Simulation summary

compound & symmetry & case & theory & remark & result \\
\hline
BaMnAs2O8 & C2/m, #12 & - & HSE06 hybrid DFT & not the ground state & a 8.185 Å; b lattice parameter 5.324 Å; lattice parameter c 7.790 Å \\
BeCd4Te5 & Imm2, #44 & (100) slab, thickness t = 6.7 Å & r2SCAN+D3(BJ)+SOC & doubtful: it includes the strain energy of another functional's geometry & specific surface energy 0.4 J/m^2 \\
Y2PdAuAl4 & Amm2, #38 & - & SCAN+rVV10 & - & density of states within about 0.2 eV of the Fermi energy 0.242 states/eV per atom \\
BaGaAlSe4 & P4/nbm, #125 & - & r2SCAN meta-GGA & - & elastic constant C44 16.58 GPa; Poisson's ratio (Hill) 0.257; longitudinal wave velocity of the polycrystalline aggregate 3.443 km s⁻¹; transverse sound velocity v_t of the polycrystalline aggregate 1.970 km s⁻¹; Debye temperature Θ_D from the average sound velocity 211.3 K \\
Pd2Te3 & P-3m1, #164 & (10-10) slab, thickness t = 10.6 Å & GGA-PBEsol & - & specific surface energy 0.5 J/m^2 \\
Sc5GeSe3S2 & Cm, #8 & - & r2SCAN meta-GGA & - & transverse sound velocity v_t of the polycrystalline aggregate 3.532 km s⁻¹; Debye temperature Θ_D from the average sound velocity 420.3 K \\
ordered Hf0.75Zr0.25S1.75Se0.25 & P3m1, #156 & - & r2SCAN meta-GGA & - & computed widest DOS gap near the Fermi level E_F 0.789 eV; computed HOMO-LUMO energy gap ΔE_HL 0.789 eV \\
Mg2Pd2Ga3 & - & (001) slab, thickness t ≈ 12 Å (ordered-cell indices) & DFT-LDA & - & computed band gap E_g 0.0 eV \\
Fe2C & - & (010) slab, thickness ≈ 10 Å, Ni substituted for the outermost Fe & HSE06 hybrid DFT & doubtful & work function φ 5.0 eV \\
RbCrSe2 & R-3m & (11-20) surface, 3.8 Å film & r2SCAN meta-GGA & - & net magnetization 0.8 μB per atom \\
NbTa2NiAl8 & Fmmm, #69 & - & r2SCAN meta-GGA & - & average volume per atom 15 Å3/atom \\
Tl2HgSnTe4 & I-42m, #121 & - & HSE06 hybrid DFT & - & computed band gap E_g 0.8 eV \\
beta-TaNO & P21/c & (100) surface, 14.7 Å film & r2SCAN meta-GGA & - & E_vac − E_CBM 5.1 eV \\
Sn2Si4C3Ge3 & Pm & neutral Si-on-Sn antisite (next to 1 C), 24-atom cell & AM05 & - & density of states within about 0.4 eV of the Fermi energy 0.230 states/eV per atom \\
CoNi3Cu2 & P3m1, #156 & (11-20) slab, thickness t = 7.4 Å & HISS & - & work function φ 4.3 eV \\
NaCuC2 & P4/mmm, #123 & - & MACE-MPA-0 (machine-learned potential) & - & average volume per atom 18 Å3/atom \\